crystal, case, method, quadrupole coupling eQVzz/h of ¹⁷O [MHz], net spin on the atom (in its Voronoi cell) [electrons]
sapphire (alumina), "pair made of Ge on the Al site and C on the Al site, charge +1, spin 1/2, about C3 symmetry, nucleus: O with 4 Al at 1.84 to 1.97 Å, 2.57 Å from the atom with the most spin, mean of 3 alike", r2SCAN on HSE06 geometries, 2.41, 0.018